Computed values

PET-MAD (a learned potential) run on (10-11) GB in Ru with F substituting for Ru at the site of small Voronoi volume finished: E_seg per defect = -1.78 eV, GB excess volume = 0.801 Å
r2SCAN (VASP, relaxed) run on amorphous Ti0.50(Si,Ge)0.50 contact on Si0.5Ge0.5 (sample 2) with B at interstitial site 1 of the film (neighbours: 2 Ti, 1 Ge) finished: dopant segregation energy referenced to the bulk = 0.245 eV, shift in the Schottky barrier for electrons = 0.147 eV, dopant-induced volume change = 7.97 Å^3
PET-MAD (a learned potential, unrelaxed) run on S-for-Si substitution in layer 1 of a-Ti0.33Si0.67/Si interface sample 1 (site 2, NN: 2 Ti + 4 Si) finished: dopant segregation energy referenced to the bulk = -1.12 eV
PET-MAD (a learned potential) run on (10-12) grain boundary in Ru with interstitial C at site 2 and substitutional C at the tight site finished: E_seg per defect = -0.457 eV, EGB = -0.114 J m⁻², GB excess volume = 0.793 Å
OrbMol (a learned potential, on PBE0 structures) run on CHCl insertion step at the H3C–GeH3 bond finished: activation barrier for insertion = 32.56 kJ/mol, product energy relative to separated reactants = -351.36 kJ/mol, S–T gap of the attacking species = 23.38 kJ/mol
r2SCAN (VASP, relaxed) run on interface sample 2 of amorphous Ti0.50(Si,Ge)0.50 on Si0.5Ge0.5 with Ge replaced by P in layer 3 (site 4, 4-fold coordinated by Si) finished: dopant segregation energy referenced to the bulk = -0.0953 eV, shift in the Schottky barrier for electrons = -0.242 eV, dopant-induced volume change = -0.0602 Å^3
HSE06 (CP2K, on relaxed structures) run on single Li atom hopping along the O–Si⁴⁺–O linkage around site no. 31 (θ(Si–O–Si) = 157°, 141°) at the model B Si(001)–SiO2 interface subjected to -1.5% strain finished: formation energy with the atom's chemical potential taken in crystalline Si = -0.927 eV, energy difference for the hop (final minus initial) = 0.0653 eV
HSE06 (CP2K, on relaxed structures) run on B hopping along Si²⁺-N(for O)-Ge(for Si⁴⁺) at a Si(001)/SiO2 interface, model B (across 32: Si-O-Si 168°) at +7.0% strain finished: energy difference for the hop (final minus initial) = -0.392 eV, migration barrier = 2.10 eV
PET-MAD (a learned potential) run on O adlayer on a monolayer Ir film atop Pd on Cu(111) under an imposed strain of +5.2% finished: adsorption energy of atomic oxygen at 1/4 monolayer coverage = -3.52 eV, ΔE_ads(O, 1/4 → 1/2 ML) = -2.61 eV, differential adsorption energy of oxygen on going from 1/2 to 1 monolayer = -0.754 eV, frequency of the oxygen vibration normal to the surface at 1/4 ML coverage = 567 cm-1
LDA (VASP, on a learned potential's structure, mesh ang: 48) run on Σ5(310) Mo grain boundary with C at both interstitial site 1 and the tight substitutional site finished: E_seg per defect = -1.78 eV, EGB = -1.90 J m⁻²
PET-MAD (a learned potential) run on P hopping along Si³⁺-O-Si⁴⁺ at a Si(111)/SiO2 interface, model A (across 40: Si-O-Si 159°) finished: energy difference for the hop (final minus initial) = 0.344 eV, migration barrier = 1.33 eV
PET-MAD (a learned potential) run on O hopping along Si⁰-Si²⁺-NH(for O) at a Si(001)/SiO2 interface, model B (entry 33: Si-Si 2.37 Å, Si-O-Si 143°) at +1.0% strain with charge +1 finished: defect formation energy relative to the atom in c-Si and an equally charged host = -1.26 eV, energy difference for the hop (final minus initial) = 4.04 eV
r2SCAN run on substitutional In on Si site 4 of plane 4, with 4 Si nearest neighbors, in sample 2 of an amorphous Ti0.50Si0.50 contact to Si finished: dopant-induced volume change = 6.85 Å^3, energy left over after taking out the dopant atom = 0.00074 eV, unrecovered volume change after removing the dopant (magnitude) = 0.22 Å^3
HSE06 (our DFT code, free layers: 2, layers: 4, vacuum ang: 18) run on O/Sc(0001) adsorption system finished: adsorption energy of atomic oxygen at 1/4 monolayer coverage = -6.84 eV, Δφ(θ = 1/4 ML) = -0.23 eV
PET-MAD (a learned potential) run on Ge migration along the Si⁰–Si³⁺–O path at the Si(110)/SiO2 interface under -4.0% strain (model G, entry 7, Si–Si bond length 2.42 Å, Si–O–Si angle 128°) finished: formation energy with the atom's chemical potential taken in crystalline Si = 2.88 eV, energy difference for the hop (final minus initial) = 0.454 eV
r2SCAN (VASP, relaxed) run on substitutional Sb on Si site 2 of plane 4, with 4 Si nearest neighbors, in sample 1 of an amorphous Pt0.50Si0.50 contact to Si finished: dopant segregation energy referenced to the bulk = -0.592 eV, shift in the Schottky barrier for electrons = -1.10 eV, dopant-induced volume change = 7.86 Å^3
r2SCAN (our DFT code, relaxing) run on Σ = 13 (510) CSL boundary in copper (second configuration) whose tight site is occupied by a substitutional carbon impurity finished: E_seg per defect = -0.968 eV, GB excess volume = 0.397 Å, GB resistance-area product (RA) = 0.4097 fΩ m²
a tunnelling model on r2SCAN (VASP, relaxed) run on substitutional As on Si site 1 of plane 4, with 4 Si nearest neighbors, in sample 1 of an amorphous Ti0.50Si0.50 contact to Si finished: base-10 logarithm of the contact resistivity in Ω·cm² = -9.54
r2SCAN run on substitutional Ga on Si site 1 of plane 3, with 4 Si nearest neighbors, in sample 3 of an amorphous Ni0.50Si0.50 contact to Si finished: dopant-induced volume change = 0.0696 Å^3, energy left over after taking out the dopant atom = 0.00057 eV, unrecovered volume change after removing the dopant (magnitude) = 0.41 Å^3
PET-MAD (a learned potential) run on oxygen adsorbed on a single atomic layer of platinum on rhodium (111) subjected to -0.5% strain finished: adsorption energy of atomic oxygen at 1/4 monolayer coverage = -1.46 eV, ΔE_ads(O, 1/4 → 1/2 ML) = -0.742 eV, differential adsorption energy of oxygen on going from 1/2 to 1 monolayer = 0.58 eV, frequency of the oxygen vibration normal to the surface at 1/4 ML coverage = 468 cm-1
CCSD(T) at the basis limit run on the insertion of SiHI into H3Si-Cl finished: well depth of the reactant complex = 22.68 kJ/mol, activation barrier for insertion = 15.53 kJ/mol, product energy relative to separated reactants = -183.13 kJ/mol
PET-MAD (a learned potential) run on oxygen on a monolayer of Pd on Rh on Ir(111) at +1% strain finished: adsorption energy of atomic oxygen at 1/4 monolayer coverage = -1.98 eV, ΔE_ads(O, 1/4 → 1/2 ML) = -1.29 eV, differential adsorption energy of oxygen on going from 1/2 to 1 monolayer = 0.0353 eV, frequency of the oxygen vibration normal to the surface at 1/4 ML coverage = 458 cm-1
PET-MAD (a learned potential) run on Σ5(310) Mo GB co-doped with C (interstitial position 1 and open substitutional position) and O (interstitial position 2) finished: E_seg per defect = -1.55 eV, GB excess volume = 1.32 Å
r2SCAN run on substitutional Ga on Si site 1 of plane 3, with 4 Si nearest neighbors, in sample 14 of an amorphous Ti0.50Si0.50 contact to Si (remark: the film changed) finished: dopant-induced volume change = 5.18 Å^3, energy left over after taking out the dopant atom = -0.086 eV, unrecovered volume change after removing the dopant (magnitude) = 4.4 Å^3
HSE06 (our DFT code, unrelaxed) run on B-on-Si defect in atomic layer 3 (site 1, next to 4 Si atoms) of the Si/amorphous Ti0.50Si0.50 junction, wide sample 1 finished: dopant segregation energy referenced to the bulk = -1.16 eV, shift in the Schottky barrier for electrons = 0.212 eV
LDA (VASP, on a learned potential's structure) run on Σ7 (111) Cu twist grain boundary with V_Cu at both the roomy and the tight site finished: E_seg per defect = -0.446 eV, EGB = 1.17 J m⁻²
PET-MAD (a learned potential) run on Si jump along the Si(IV)–O–Si(IV) linkage in the amorphous SiO2 network (model G, crossing no. 20, Si–O–Si angle of 129°) finished: energy difference for the hop (final minus initial) = -0.132 eV, migration barrier = 0.655 eV
r2SCAN (PySCF) run on reaction in which SiCl2 inserts into the bond between H3Ge and chlorine finished: well depth of the reactant complex = 21.58 kJ/mol, activation barrier for insertion = 19.97 kJ/mol, product energy relative to separated reactants = -194.17 kJ/mol
the mean of r2SCAN and BEEF-vdW run on oxygen adsorbed on a single atomic layer of ruthenium on silver (111) subjected to -3% strain finished: adsorption energy of atomic oxygen at 1/4 monolayer coverage = -3.73 eV, ΔE_ads(O, 1/4 → 1/2 ML) = -3.34 eV, differential adsorption energy of oxygen on going from 1/2 to 1 monolayer = -2.39 eV, Δφ(θ = 1/4 ML) = -0.14 eV, frequency of the oxygen vibration normal to the surface at 1/4 ML coverage = 363 cm-1, energy to exchange the top two layers with adsorbed oxygen = 1.3 eV per atom
PET-MAD (a learned potential) run on S-doped Ir Σ19(331) grain boundary (small-volume substitutional site) finished: E_seg per defect = -2.65 eV, GB excess volume = 0.981 Å
PET-MAD (a learned potential, grain ang: 19, relaxed ang: 12) run on Σ7(111) twist GB in copper containing substitutional phosphorus at the compressed site finished: E_seg per defect = -0.118 eV, EGB = 0.325 J m⁻², GB excess volume = 0.428 Å
a tunnelling model on r2SCAN (VASP, relaxed) run on Sb-doped a-Ti0.50Si0.50/Si contact (sample 3, dopant on Si site 4 in the film, coordination 7 Ti + 3 Si) finished: base-10 logarithm of the contact resistivity in Ω·cm² = -9.39